Computed values

The Mg<sub>Ti</sub>-Ga<sub>Ti</sub> associate in rutile TiO<sub>2</sub> (charge -3, atom: Ga with 6 O at 1.93 to 2.00 Å, part of the defect) was studied in HSE06 ΔSCF on r2SCAN geometries (remark: such values missed their lab check, which had only other elements), where its Ga 2p core-level binding energy shift relative to substitutional Ga on the Ti site in charge state -1 equals -0.11 eV. Within LAK ΔSCF on r2SCAN geometries, a Ga atom (neighbours O at 1.86, 1.86, 1.88 and 2.04 Å; H at 1.77 Å; nearest metal Ga at 2.79 Å; 1.77 Å from the defect) at an O vacancy holding two H (charge +2; as one H on metal and a hydroxyl; the missing O was bonded to 2 Ga and 1 Zn; nearest metals Ga at 1.7 Å, Ga at 1.9 Å, Zn at 2.3 Å, Zn at 2.7 Å and Ga at 3.4 Å) in amorphous Ga-Zn-O with Ga:Zn = 1:1 (remark: not checked against measurements; a learned potential made the glass; without the cell's charged background, about 0.2 eV higher per unit of positive charge) is found to have a Ga 2p binding energy relative to the average for gallium in the defect-free film of 0.42 eV. The nearest metal to an H on metal at interstitial H (charge -1) in amorphous In-Ga-Zn oxide (In:Ga:Zn = 1:2:1) was studied in r2SCAN ΔSCF (remark: not checked against measurements; a learned potential made the glass; without the cell's charged background, about 0.2 eV higher per unit of positive charge; most sites include a lasting rearrangement of the glass; most sites probably have a lower form), where its Ga 2p ⟨ΔE<sub>b</sub>⟩ over 15 Ga sites (zero at the mean Ga binding energy of the film without defects) equals -0.30 eV, its Ga 2p BE shift vs. the defect-free film's Ga mean (lowest of 15 Ga sites) equals -0.74 eV, its E<sub>b</sub>(Ga 2p, highest of 15 Ga sites) − E<sub>b</sub>(Ga 2p, defect-free film mean) equals 0.30 eV, its ΔBE(Ga 2p) vs. the defect-free film's Ga mean, avg. of the 7 sites bonded to 3 O + 1 H equals -0.29 eV, its ΔBE(Ga 2p) vs. the defect-free film's Ga mean, avg. of the 8 sites bonded to 4 O + 1 H equals -0.30 eV and its Zn 2p ⟨ΔE<sub>b</sub>⟩ over 12 Zn sites (zero at the mean Zn binding energy of the film without defects) equals -0.03 eV. Within LAK ΔSCF on r2SCAN geometries, a Ga atom (neighbours O at 1.80, 1.84, 1.86 and 1.86 Å; nearest metal Ga at 2.96 Å) in amorphous oxide with a metal composition of In:Ga:Zn = 2:3:1 (melt-quench model no. 7, without defects) (remark: not checked against measurements; a learned potential made the glass) is found to have a Ga 2p binding energy relative to the average for gallium in the defect-free film of -0.26 eV. A Ga atom (with a share of the trapped electrons; neighbours O at 1.86, 1.90 and 1.92 Å; nearest metal In at 2.66 Å; 1.82 Å from the defect) at an O vacancy (charge 0; the missing O was bonded to 2 In and 1 Ga; nearest metals In at 1.4 Å, Ga at 1.8 Å, In at 2.9 Å, In at 3.3 Å and Zn at 3.5 Å) in amorphous oxide with a metal composition of In:Ga:Zn = 3:1:1 was studied in r2SCAN ΔSCF (remark: not checked against measurements; a learned potential made the glass; includes a lasting rearrangement of the glass), where its Ga 2p binding energy relative to the average for gallium in the defect-free film equals 0.02 eV. A Ga atom (neighbours O at 1.81, 1.84 and 1.91 Å; H at 1.56 Å; nearest metal In at 3.19 Å; 1.56 Å from the defect) at an O vacancy holding two H (charge 0; as two H on metals; the missing O was bonded to 3 Ga; nearest metals Ga at 2.1 Å, Ga at 2.3 Å, Ga at 2.9 Å, Zn at 3.0 Å and Ga at 3.2 Å) in amorphous In-Ga-Zn oxide (In:Ga:Zn = 1:4:1) was studied in HSE06 ΔSCF on r2SCAN geometries (remark: not checked against measurements; a learned potential made the glass; includes a lasting rearrangement of the glass), where its Ga 2p binding energy relative to the average for gallium in the defect-free film equals -0.01 eV. A Ga atom (neighbours O at 1.84, 1.89, 1.91, 1.94 and 2.12 Å; nearest metal Ga at 2.84 Å; 1.95 Å from the defect) at an O vacancy (charge +2; the missing O was bonded to 3 Ga; nearest metals Ga at 1.9 Å, Ga at 1.9 Å, Ga at 2.0 Å, Ga at 3.1 Å and Ga at 3.2 Å) in a-Ga<sub>2</sub>O<sub>3</sub> was studied in r2SCAN ΔSCF (remark: not checked against measurements; a learned potential made the glass; without the cell's charged background, about 0.2 eV higher per unit of positive charge), where its Ga 2p binding energy relative to the average for gallium in the defect-free film equals 0.35 eV. A Ga atom (bonded to 3 N at 1.88 to 1.89 Å; 0.0 Å from the defect's centre; 1.1 Å into the Al0.25Ga0.75N from the interface at the metal face (0001) of Al0.25Ga0.75N) at a Ga dangling bond (backed by three N) (charge +1; 1.1 Å into the Al0.25Ga0.75N from the interface at the metal face (0001) of Al0.25Ga0.75N) in a stack of Si3N4 on the polar faces of Al0.25Ga0.75N was studied in r2SCAN ΔSCF on HSE06 geometries (remark: atoms' shifts narrowly missed their lab check; one small model of the interface), where its Ga 2p XPS peak shift towards higher binding energy from the mean peak position inside defect-free Al<sub>0.25</sub>Ga<sub>0.75</sub>N equals 1.24 eV. Within HSE06 ΔSCF on r2SCAN geometries, a Ga atom (neighbours O at 1.82, 1.82, 1.89 and 1.89 Å; nearest metal In at 3.14 Å; 2.32 Å from the defect) at interstitial H (charge +1; as a hydroxyl; nearest metals Ga at 2.3 Å, In at 2.4 Å, Ga at 2.6 Å, In at 3.0 Å and In at 3.4 Å) in amorphous In-Ga oxide (In:Ga = 2:1) (remark: not checked against measurements; a learned potential made the glass; without the cell's charged background, about 0.2 eV higher per unit of positive charge) is found to have a Ga 2p binding energy relative to the average for gallium in the defect-free film of 0.12 eV. A Ga atom (neighbours O at 1.82, 1.84 and 1.88 Å; H at 1.58 Å; nearest metal Zn at 2.90 Å; 1.58 Å from the defect) at an O vacancy with one H 4.1 Å away (charge -1; as H on metal; the missing O was bonded to 2 Ga and 1 Zn; the metals nearest to the vacant site are Zn at 1.3 Å, Ga at 1.4 Å, Ga at 2.5 Å, Ga at 3.3 Å and Ga at 3.7 Å) in amorphous Ga-Zn-O with Ga:Zn = 2:1 was studied in LAK ΔSCF on r2SCAN geometries (remark: not checked against measurements; a learned potential made the glass; metals trap two of the electrons; includes a lasting rearrangement of the glass; without the cell's charged background, about 0.2 eV higher per unit of positive charge), where its Ga 2p binding energy relative to the average for gallium in the defect-free film equals -0.11 eV. The V<sub>As</sub>-Zn<sub>Ga</sub> associate in zinc-blende GaAs (charge +2, atom: Ga with 3 As at 2.39 to 2.40 Å, 3.0 Å from the defect) was studied in HSE06 ΔSCF on r2SCAN geometries (remark: such values missed their lab check, which had only other elements; one k-point can split like atoms by about 0.3 eV), where its ΔE<sub>B</sub>(Ga 2p) relative to the perfect crystal equals 1.09 eV. A Ga atom (bonded to 3 O at 1.78 to 1.83 Å and 1 Cl at 2.26 Å; bonded to the added Cl; 6.3 Å into the amorphous InGaZnO4 from the interface) at an O vacancy with added Cl (charge +1; 6.4 Å into the amorphous InGaZnO4 from the interface) in a stack of amorphous SiO2 on amorphous InGaZnO4 (model 2) was studied in r2SCAN ΔSCF on HSE06 geometries (remark: atoms' shifts narrowly missed their lab check; one small model of the interface; includes a wider rearrangement of the stack), where its core-level shift (CLS) of Ga 2p from its mean binding energy inside the pristine (defect-free) amorphous InGaZnO<sub>4</sub> equals 0.27 eV.